First-principles data

We ran r2SCAN+rVV10 on FeScAlCrTe6 in P-31c and found that its magnetic moment per atom is 0.00 Bohr magnetons per atom. We ran DFT (r2SCAN) on AgCuO₄Y₂ in P1̄ and found that its average volume per atom is 15.1 A^3/atom. We ran r2SCAN+rVV10 on C5N in R-3c and found that its G-modulus is 79 GPa and its modulus of elasticity is 193 GPa. We ran DFT (r2SCAN) on GeIr₂O₆ in P2/c and found that its average volume per atom is 11.0 A^3/atom. We ran r2SCAN+rVV10 on BeCd₂Te₃ in P6₁ and found that its magnetic moment per atom is 0.00 Bohr magnetons per atom. When Co2TeO6 in P-31m is calculated with r2SCAN+rVV10, the magnetic moment per atom is 0.00 Bohr magnetons per atom. We ran r2SCAN+rVV10 on the (210) surface of CaHgSn in Pnma and found that its surface energy is 0.78 J/m^2. When F₁₄O₂₈P₁₀Zr₅ in C2/m is calculated with r2SCAN+rVV10, the density ρ is 3.19 g/cm3, the energy relative to competing phases is 6 meV atom⁻¹ and the cohesive energy per atom is 5.76 eV atom⁻¹. When As₄Rh in P2₁/c is calculated with r2SCAN+rVV10, the formation enthalpy is -0.30 eV atom⁻¹. When GaSbSe₅Sn in P2₁/m is calculated with r2SCAN+rVV10, the calculated energy band gap is 0.21 eV. When FeLiO₇P₂ in C2 is calculated with r2SCAN+U, the G-modulus is 66 GPa and the modulus of elasticity is 168 GPa. When Li2Zn3P2H2 in P1 is calculated with DFT (r2SCAN), the average volume per atom is 17.3 A^3/atom.